{"formula": "ordered MgSnP1.5As0.5", "sg": "C2", "xc": "DFT (PBEsol)", "bulk modulus [GPa]": 58}
{"formula": "Zr2TiCo3Cu6", "sg": "Fmmm", "case": "+1.6% biaxial strain in the (001) plane, other dimensions held", "xc": "DFT (PBEsol)", "density of states N(E) averaged over approximately EF ± 0.4 eV [states/eV per atom]": 0.396, "strain-induced change in total energy [meV/atom]": 7.401, "⟨σ∥⟩ (tension positive) [GPa]": 5.546}